ZrRh2Li (space group P4/mmm) | PBEsol | electronic density of states near the Fermi level (within about 0.2 eV): 0.440 states/eV per atom | Fermi velocity averaged over the Fermi surface: 5.101 10⁵ m/s | isotropic shear modulus μ (Hill approximation): 63.38 GPa | Young's modulus (Voigt–Reuss–Hill average): 167.4 GPa | C$_{11}$: 216.2 GPa | C$_{12}$: 106.1 GPa
MgZnIn intermetallic (space group F$\bar{4}$3m) | PBEsol | electronic density of states near the Fermi level (within about 0.2 eV): 0.332 states/eV per atom | Fermi velocity averaged over the Fermi surface: 10.76 10⁵ m/s | isotropic shear modulus μ (Hill approximation): 27.80 GPa | Young's modulus (Voigt–Reuss–Hill average): 70.76 GPa | C$_{11}$: 83.52 GPa | C$_{12}$: 36.06 GPa
Sr$_2$Hg$_4$AlInSi$_2$ (space group C2) | rMS-RPBEl | electronic density of states near the Fermi level (within about 0.2 eV): 0.247 states/eV per atom
BiGeTe$_2$ (space group R$\bar{3}$m) | WC+SOC | electronic density of states near the Fermi level (within about 0.2 eV): 0.539 states/eV per atom | Fermi velocity averaged over the Fermi surface: 7.688 10⁵ m/s